* SiH2SiH2* → 2 SiH2* on Mo(111): harmonic transition-state theory on RPBE//rev-vdW-DF2 (remark: the barrier may be too low, as DFT didn't follow the whole path; the saddle is mainly another motion than the bond's breaking) log10 of the forward rate constant in s⁻¹ (200 °C) 6.5, log10 of the forward rate constant in s⁻¹ (300 °C) 7.7, log10 of the forward rate constant in s⁻¹ (400 °C) 8.6, log10 of the backward rate constant in s⁻¹ (300 °C, per site at unit coverages) -3.5
* loss of one H atom from adsorbed CH2CHCH to the Ru(0001) surface, leaving CH2CHC* and H*: harmonic transition-state theory on RPBE//rev-vdW-DF2 log10 of the forward rate constant in s⁻¹ (200 °C) 11.4, log10 of the forward rate constant in s⁻¹ (300 °C) 11.7, log10 of the forward rate constant in s⁻¹ (400 °C) 11.9, log10 of the backward rate constant in s⁻¹ (300 °C, per site at unit coverages) 8.1
* reaction Ir(Me-amd)* + H* → Ir* + HMe-amd* on Ir(111), HMe-amd: N,N'-dimethylacetamidine, Me-amd: N,N'-dimethylacetamidinate: harmonic transition-state theory on r2SCAN+rVV10//rev-vdW-DF2 (remark: the same calculation in rev-vdW-DF2 missed its lab check on barriers; the saddle is only one stage's, and another may be higher; DFT didn't follow the whole path) log10 of the forward rate constant in s⁻¹ (200 °C, per site at unit coverages) -3.5, log10 of the forward rate constant in s⁻¹ (300 °C, per site at unit coverages) -1.0, log10 of the forward rate constant in s⁻¹ (400 °C, per site at unit coverages) 0.8, log10 of the backward rate constant in s⁻¹ (300 °C, per site at unit coverages) 6.6
* BN(C(CH3)(NCH3))(CH3)* → Me-amd* + B* on Rh(111), Me-amd: N,N'-dimethylacetamidinate: harmonic transition-state theory on optB88-vdW//rev-vdW-DF2 (remark: the same calculation in rev-vdW-DF2 missed its lab check on barriers) log10 of the forward rate constant in s⁻¹ (200 °C) -2.5, log10 of the forward rate constant in s⁻¹ (300 °C) 0.1, log10 of the forward rate constant in s⁻¹ (400 °C) 2.0, log10 of the backward rate constant in s⁻¹ (300 °C, per site at unit coverages) 8.4
* SiCl3N(C(CH3)(NCH3))(CH3)* → SiCl2N(C(CH3)(NCH3))(CH3)* + Cl* on the Si-terminated IrSi(011) surface (b < a < c): harmonic transition-state theory on RPBE//rev-vdW-DF2 (remark: a lower, chelated state may have been missed; DFT didn't follow the whole path; the reactant is unbound in this method, so this means little) log10 of the forward rate constant in s⁻¹ (200 °C) 5.9, log10 of the forward rate constant in s⁻¹ (300 °C) 7.1, log10 of the forward rate constant in s⁻¹ (400 °C) 7.9
* CCH2OH(a) → CH2C(a) + OH(a) on the cobalt (0001) surface: harmonic transition-state theory on optB88-vdW//rev-vdW-DF2 (remark: the same calculation in rev-vdW-DF2 missed its lab check on barriers) log10 of the forward rate constant in s⁻¹ (200 °C) 6.4, log10 of the forward rate constant in s⁻¹ (300 °C) 7.4, log10 of the forward rate constant in s⁻¹ (400 °C) 8.2, log10 of the backward rate constant in s⁻¹ (300 °C, per site at unit coverages) 0.5
* MoOBr4_ads → MoOBr3_ads + Br_ads on silicon-terminated tetragonal MoSi2(112): harmonic transition-state theory on optB88-vdW//rev-vdW-DF2 (remark: the same calculation in rev-vdW-DF2 missed its lab check on barriers; the surface itself rearranges; further bonds break past the saddle) log10 of the forward rate constant in s⁻¹ (200 °C) 10.5, log10 of the forward rate constant in s⁻¹ (300 °C) 10.9, log10 of the forward rate constant in s⁻¹ (400 °C) 11.2